Computed values

With r2SCAN+rVV10, we obtain for cubic perovskite CsSnBr₃ a mean Bader effective charge Q_B of Cs of 0.89 e, a mean Bader effective charge Q_B of Sn of 1.18 e and a mean Bader effective charge Q_B of Br of -0.69 e.